Calculations on the (010) surface plane of YZr5N6 (yttrium zirconium nitride) in C2/m, No. 12 (14.6 Å slab) with hybrid DFT (HSE06) (remark: doubtful: it includes the strain energy of another functional's geometry) yield a surface energy of 3.0 J/m2.
With hybrid DFT (HSE06), we obtain for the neutral Al vacancy (next to 2 As and 2 Sb) in ordered AlAs0.75Sb0.25 in I212121, No. 24 (supercell of 32 atoms) a calculated widest gap near the Fermi level of 0.873 eV and a calculated gap between filled and empty levels of 0.000 eV.
With PBEsol+DMFT, we obtain for the (110) surface plane of CrMn2Si (chromium manganese silicide) in Fm-3m, No. 225 (3.9 Å slab) a largest lasting moment of a d shell in the paramagnet of 1.292 μB, a largest instantaneous moment of a d shell of 2.374 μB and a mass enhancement of the quasiparticles of 2.554.
Calculations on a neutral Th interstitial in ThS2 in Fm-3m (48-atom cell) with DFT (r2SCAN) yield a calculated widest gap near the Fermi level of 1.602 eV and a calculated gap between filled and empty levels of 0.930 eV.
Calculations on the (11-20) surface plane of NiAgCu3 intermetallic in R3m, No. 160 (7.8 Å slab) with DFT (r2SCAN) yield a surface energy of 1.5 J/m2.
With DFT (r2SCAN), we obtain for Al substituting for Si (5-fold site) in Y2NbIr4Si3 in P-4m2 (1 in 12) a lattice constant a of 4.098 Å, a lattice constant c of 10.36 Å, a mean distance from the doped site to its 5 nearest neighbours of 2.477 Å and a change in volume per atom of 0.551 %.
Calculations on In substituting for V in CV2 in P-3m1 (1 in 18) with DFT (r2SCAN) yield a density of states within about 0.4 eV of the Fermi level of 0.534 states/eV per atom.
With DFT (PBEsol), we obtain for the (110) surface of TiW8 in I4/mmm (20.1 Å film) a density of states within about 0.2 eV of the Fermi level of 0.503 states/eV per atom.
Calculations on the (100) surface of SrScIn in P4/nmm (7.4 Å film) with DFT (r2SCAN) yield a surface energy of 0.9 J/m2.
Calculations on ZnPS3 in R-3, No. 148 with r2SCAN+D3(BJ) yield a volume of 20 Å³/atom.
With BLYP, we obtain for the (100) surface plane of CuZrP2 (copper zirconium phosphide) in P4/nmm, No. 129 (3.6 Å slab) a calculated band gap of 0.0 eV.
Calculations on the neutral In self-interstitial in Ca5In2 intermetallic in C2/c, No. 15 (28-atom simulation cell, In-rich chemical potentials) with DFT (PBEsol) yield a defect formation energy of -0.4 eV.
With DFT (LDA), we obtain for the (11-20) surface plane of Sc2In2S (scandium indium sulfide) in R-3m, No. 166 (7.0 Å slab) (remark: doubtful) a density of states within about 0.2 eV of the Fermi level of 0.706 states/eV per atom.
With DFT (r2SCAN), we obtain for a substitutional Cr impurity at the Fe site (site 3 of 6) in Fe6PtPdNi2 intermetallic in P4mm, No. 99 (8.33% Cr doping) a density of states within about 0.4 eV of the Fermi level of 0.663 states/eV per atom, a spin polarisation near the Fermi level of -39.95 %, a net spin moment of the cell of 41.02 μB and a largest spin moment on one atom of 3.358 μB.
With DFT (r2SCAN), we obtain for a substitutional Sr impurity at the Ba site in Ba2Ti5O9 (barium titanium oxide) in P4/mmm, No. 123 (1/4 substitution) a density of states within about 0.4 eV of the Fermi level of 0.332 states/eV per atom.
With DFT (PBEsol), we obtain for a substitutional F impurity at the O site (site 5 of 7) in Ba2Ti13O22 (barium titanium oxide) in Cmce, No. 64 (1/44 substitution) a substitution energy of 0.7 eV.
With PET-OMAD-S (machine-learned potential), we obtain for Sc2PdAg intermetallic in Fm-3m, No. 225 (remark: without LO-TO splitting) a top optical phonon of 234 cm-1.
With BEEF-vdW, we obtain for Fe3Ga intermetallic in Pm-3n, No. 223 a density of states within about 0.4 eV of the Fermi level of 0.668 states/eV per atom, a spin polarisation near the Fermi level of -17.12 % and a largest spin moment on one atom of 2.228 μB. Experimentally, Fe3Ga (Fm-3m) has an ordered moment of 1.5 μB (for Fe, 298 K, site A).
With hybrid DFT (HSE06), we obtain for the (010) surface plane of Ti4TaRu intermetallic in C2/m, No. 12 (4.5 Å slab) a calculated band gap of 0.0 eV.
With AM05, we obtain for ordered Cs0.75K0.25Au in Im-3m, No. 229 a volume of 36 Å³/atom.
With DFT (r2SCAN), we obtain for H substituting for N in Ti2InN in P63/mmc (1 in 8) a density of states within about 0.4 eV of the Fermi level of 0.551 states/eV per atom.
Calculations on silver thioarsenate in I-42m, No. 121 with DFT (PBEsol) (remark: doubtful: the gap is so narrow that the bands may be inverted) yield a mean electron mass of 0.06 m_e.
With PET-OMat-S (machine-learned potential), we obtain for the neutral Al vacancy in GaAlS3 (gallium aluminum sulfide) in R32, No. 155 (70-atom cell, chemical potentials of the pure elements) a defect formation energy of 4.7 eV.
With hybrid DFT (HSE06), we obtain for the (100) surface of SrAu5Ga in I-4m2 (3.6 Å film) a work function of 4.9 eV.
Calculations on SrAsF in Cmcm with PET-MAD-S 1.6 (machine-learned potential) yield a volume of 21 Å³/atom.
With MVS, we obtain for a (100)-oriented slab of BaMgAu2Zn intermetallic (approximately 9 Å thick, with Cd on the outermost Au sites) a density of states within about 0.2 eV of the Fermi level of 0.604 states/eV per atom.
With DFT (r2SCAN), we obtain for CdN6 (cadmium nitride) in C2, No. 5 a mean electron mass of 0.75 m_e.
Calculations on a substitutional Ag impurity at the Cu site in Mg4AuCu intermetallic in I422, No. 97 (1/4 substitution) with HSE12 yield a density of states within about 0.4 eV of the Fermi level of 0.290 states/eV per atom.
With HSEsol, we obtain for Br substituting for S (site 1 of 2) in a sheet of ZrTiSnS6 (1 in 24) (remark: doubtful) a net spin moment of the cell of 1 μB.
With SevenNet-l3i5 (machine-learned potential), we obtain for a substitutional Rh impurity at the Ge site in GeBi2Te4 in R-3m, No. 166 (1/4 substitution) (remark: doubtful: it includes the strain energy of another functional's geometry) a substitution energy of -0.2 eV.
Calculations on the (001) surface plane of Ag2Cu7 intermetallic in Immm, No. 71 (12.5 Å slab) with DFT (r2SCAN) yield a work function of 4.1 eV.
With DFT (r2SCAN), we obtain for the neutral Rh vacancy in layered LiRhO2 (28-atom cell, chemical potentials of the pure elements) a defect formation energy of 1.4 eV.